DFT results

At the harmonic transition-state theory on r²SCAN+rVV10//rev-vdW-DF2 level, Ir–CH2CHCHCH bond cleavage in adsorbed Ir(CH2CHCHCH), giving Ir* + CH2CHCHCH*, on Ir(100) (remark: the same calculation in rev-vdW-DF2 missed its lab check on barriers) shows a log10(kf/s⁻¹) at 200 °C of 5.1, a log10(kf/s⁻¹) at 300 °C of 6.5, a log10(kf/s⁻¹) at 400 °C of 7.5 and a log10 of the reverse rate coefficient in s⁻¹ per surface site at 300 °C, for unit coverages of the reacting species of 5.1. At the rev-vdW-DF2 level, an ordered monolayer of the silanetriol C10H7F17O3Si (O-H* + R-Si(OH)3 → O-Si(OH)2R* + H2O, R = 1H,1H,2H,2H-perfluorodecyl) on hydroxylated monoclinic HfO2(001) at a bridging-OH density of 7.6 nm⁻² (3.79 molecules per nm², 1 per cell) (remark: not checked against measurements; the silanes aren't cross-linked) shows a monolayer formation energy per molecule from the uncoated substrate and the vapor (negative values favorable) of -1.80 eV and a ΔE_rxn per unit area (vs uncoated surface + gas, negative if exothermic) of -6.8 eV/nm².